DFT results

strained cells' stresses (r2SCAN) gives tetragonal CuCd2GaTe4 (space group I-42m, No. 121) a longitudinal elastic constant c_l (input to AMSET) of 72 GPa.
r2SCAN+rVV10 predicts that the (30-1) surface of monoclinic Zn2Sn2SbAs3 (space group C2, No. 5) has a specific surface energy of 0.77 J m-2.
r2SCAN with the coupling to phonons gives rhombohedral Zr2CS (space group R-3m, No. 166) (spin-orbit: if heavy) a Sommerfeld coefficient γ (r2SCAN, SOC-corrected where applicable) of 4.10 mJ/(mol K²).
DFT-HSE06 gives chalcopyrite LiGaTe2 (space group I-42d) a highest principal lattice thermal conductivity at 300 K from the Peierls–Boltzmann equation with the HSE06 hybrid functional of 8.44 W/m-K and a Δκ_L/κ_L from natural to isotopically pure composition (HSE06, 300 K) of 3.3 %.
isotropic Eliashberg theory in r2SCAN gives orthorhombic ScTiGe4 (space group Amm2, No. 38) a T_c (isotropic Migdal–Eliashberg) of 0.0 K.
DFT-r2SCAN predicts that triclinic CuIn3Se5 (space group P1, No. 1) has a volume of 27.4 Å³/atom.
DFT-r2SCAN gives Magnéli phase Ti4O7 a modulus of elasticity in shear of 88 GPa and a Young's modulus E of 229 GPa.
r2SCAN+rVV10 gives rhombohedral BaGa2I6 (space group R3, No. 146) a ΔE_f of -1.03 eV/atom.
r2SCAN+rVV10 gives tetragonal Ag2ZnSnS4 (space group I-42m, No. 121) a highest Γ-point phonon frequency without LO–TO splitting of 343 cm^-1, a frequency of the most intense IR-active mode of 326 cm^-1, a strength of the most intense infrared absorption line normalised to the summed strength of all lines of 32 %, a maximum IR mode intensity of 595 km/mol per formula unit and a summed intensity of all IR-active modes per unit volume of 10.43 km/mol per Å³.
Slack's formula on r2SCAN's elastic constants gives orthorhombic Ba3Sr4O7 (space group Immm, No. 71) a lattice thermal conductivity at 300 K from the Slack model of 5.73 W/m-K.
r2SCAN, averaged at 300 K, over all directions predicts that LuAlO3 (space group Pnma) has a ⟨m_h*⟩ of 3.44 m₀.
DFT-r2SCAN predicts that tetragonal TiCuAl2 (space group P4/mmm, No. 123) has an electrical resistivity at 300 K of 10.9 μΩ·cm.
DFT-HSE06 predicts that monoclinic InGaSnO5 (space group P2/m, No. 10) has a volume of 12.8 Å³/atom.
DFT-r2SCAN gives Sc2SiO5 (space group P21/c) a modulus of elasticity in shear of 71 GPa and a Young's modulus E of 179 GPa.
DFT-r2SCAN gives the (132) surface of tetragonal C5N4 (space group I-4, No. 82) (remark: may be polar) a specific surface energy of 2.28 J m-2.
r2SCANh predicts that pyrochlore Pr2Zr2O7 has a volume of 14.1 Å³/atom.
DFT-r2SCAN gives orthorhombic ZrMoGe (space group Pnma, No. 62) an RMS Fermi velocity v_F,rms of 3.87 10⁵ m/s, an a-axis plasma frequency of 3.31 eV, a plasma frequency along the b axis of 2.51 eV and a ħω_p,c of 3.06 eV.
r2SCAN+rVV10, for the best-conducting or the mean polarisation gives monoclinic In2Sn5Bi2 (space group C2/m, No. 12) a lowest plasmon excitation energy (polarization-averaged or polarized along the best-conducting direction) of 13.29 eV.
G0W0@r2SCAN predicts that TlMo6O17 (space group P-3m1) has a G0W0 band narrowing at the Fermi level (r2SCAN starting point) of -13 %, an occupied band width W_occ (G0W0 starting from r²SCAN) of 0.95 eV and a quasiparticle residue Z_F at the Fermi surface in G₀W₀ starting from r2SCAN of 0.641.
DFT-r2SCAN gives trigonal Sc2Rh3In (space group P-3m1, No. 164) a net magnetization of 0.00 μ_B/atom.
r2SCANh predicts that pseudowollastonite-type BaGeO3 (space group C2/c, No. 15) has an optical permittivity ε_opt of 2.82, a lowest optical phonon frequency ω_opt(Γ) of 65 cm^-1 and a highest zone-centre vibrational frequency including the LO shift of 884 cm^-1.
r2SCAN+rVV10 predicts that orthorhombic Ca2CdSb2 (space group Pnma, No. 62) has a κ_ph,a (300 K, r2SCAN BTE) of 0.57 W/m-K, a BTE-calculated b-direction phonon thermal conductivity κ_ph at 300 K in r2SCAN of 0.96 W/m-K, a c-axis lattice thermal conductivity at 300 K from the Boltzmann transport equation with r2SCAN of 0.65 W/m-K, a phonon mean free path at which the normalized cumulative κ_L reaches 0.5 (BTE with r2SCAN, T = 300 K) of 13.8 nm, a direction-averaged phonon thermal conductivity of the isotopically pure crystal at 300 K from the Boltzmann transport equation with r2SCAN of 0.73 W/m-K and a 4ph scattering rate Γ_4ph normalised by the total rate for heat-carrying modes at 300 K (BTE with r2SCAN force constants) of 21.0 %.
r2SCAN+rVV10 predicts that monoclinic Cu3SbTe4 (space group C2/m, No. 12) has a ΔE_f of 0.01 eV/atom.
DFT-HSE06 predicts that rhombohedral CaGdO2 (space group R-3m, No. 166) has a calculated electronic band gap of 0.00 eV.